DFT results

Al$_{2}$InP$_{2}$As [#156] | LAK (remark: without LO-TO splitting) | highest optical phonon frequency at Γ: 428 cm-1
InAl3N4 [P3m1], at 6 GPa | PBEsol (remark: without LO-TO splitting) | highest optical phonon frequency at Γ: 836 cm-1